DFT-HSE06 gives a neutral Ga-on-In antisite in InGaSe3 (Cc) (30-atom cell) a calculated widest DOS gap near the Fermi level EF of 1.830 eV and a calculated energy of the lowest unoccupied state relative to the highest occupied state of 1.830 eV.